Crystal & Space group & Method & Remark & net magnetization [μB/atom] \\
\hline
orthorhombic HfFeB2 & Pnma, no. 62 & r²SCAN & - & 0.0 \\
orthorhombic GaMoTe2 & Pnnm, no. 58 & r2SCAN+rVV10 & - & 0.0 \\
triclinic Li2AgF6 & P-1, no. 2 & r²SCAN & - & 0.0 \\
NbW2Mn4B4 & I4/mmm & r²SCAN & - & 0.7 \\
Ag22Cd17S8 & P-4m2 & r2SCAN+rVV10 & - & 0.0 \\
BiVO4 & Ama2 & r2SCANh & - & 0.0 \\
monoclinic HfSnWSe6 & P21/m, no. 11 & r2SCAN+rVV10 & - & 0.0 \\
orthorhombic Nb3N4 & Pbcn, no. 60 & r²SCAN & - & 0.0 \\
Ga2Se & Pc & r2SCAN+rVV10 & - & 0.0 \\
monoclinic Ba2RuO6 & P21/c, no. 14 & r²SCAN & - & 0.3 \\
monoclinic Ba2MnF7 & P21/c, no. 14 & r2SCAN+U & the magnetic order is undecided & 0.4 \\
CaFeO3 & Pnma & r²SCAN & - & 0.0 \\